First-principles data

At the BLYP level, HfZr2Ti3Sn3 in Amm2, no. 38 (remark: doubtful: it includes the strain energy of another functional's geometry) shows an enthalpy of formation of -0.22 eV atom⁻¹.
According to SevenNet-0 (machine-learned potential), Zn3BiI3 in Pm, no. 6 has an enthalpy of formation of -0.47 eV atom⁻¹.
According to TM, Y4CN in Imma (remark: doubtful: it includes the strain energy of another functional's geometry) has an enthalpy of formation of -0.79 eV atom⁻¹.
At the DFT (PBEsol) level, SiO2 in Cmc21, no. 36 shows an enthalpy of formation of -2.85 eV atom⁻¹. In experiments on SiO2 (phase not stated), the formation enthalpy is -910.9 kJ/mol (298 K).
According to SG4, Cs2AuCuSe2 in C2/m, no. 12 (remark: doubtful: it includes the strain energy of another functional's geometry) has an enthalpy of formation of -0.67 eV atom⁻¹.
At the N12 level, W2C3 in Imm2, no. 44 shows an enthalpy of formation of 0.72 eV atom⁻¹.
According to HSE06 hybrid DFT, ZnBi2O4 in C2/m has an enthalpy of formation of -1.16 eV atom⁻¹.
According to DFT-LDA, CaTlSCl in R3m (remark: doubtful: it includes the strain energy of another functional's geometry) has an enthalpy of formation of -1.67 eV atom⁻¹.
At the vdW-DF2 level, Na5HCl4 in C2/m (remark: doubtful: it includes the strain energy of another functional's geometry) shows an enthalpy of formation of -1.80 eV atom⁻¹.
According to r2SCAN meta-GGA, Sc2Pd2Sn in R-3m has an enthalpy of formation of -0.87 eV atom⁻¹.
At the HSE06 hybrid DFT level, ZnCPN in Fdd2, no. 43 shows an enthalpy of formation of 0.19 eV atom⁻¹.
At the r2SCAN meta-GGA level, Ta7Ir6 in R-3m, no. 166 shows an enthalpy of formation of -0.57 eV atom⁻¹.